InP (indium phosphide), Mg_In-P_In, net charge -1 e; r²SCAN; q_Bader(P) for one atom 1.2 Å from the defect center -0.75 e; q_Bader(P) for one atom 1.6 Å from the defect center -0.02 e; q_Bader(P) for one atom 2.6 Å from the defect center -0.58 e; q_Bader(P) for one atom 3.0 Å from the defect center -0.75 e; q_Bader(In) for one atom 3.3 Å from the defect center 0.82 e; q_Bader(P) for one atom 3.5 Å from the defect center -0.58 e